Calculated properties

| Crystal | Space group | Theory | Shear modulus [GPa] | Young's modulus E [GPa] |
|---|---|---|---|---|
| Rh7Al | Fm-3m | r2SCAN | 141 | 359 |
| monoclinic La7Os4C9 | C2/m | r2SCAN | 48 | 125 |
| monoclinic Ti6C2N | C2/m | r2SCAN | 62 | 164 |
| Tb5Pd2Bi | I4/mcm | r2SCAN | 21 | 58 |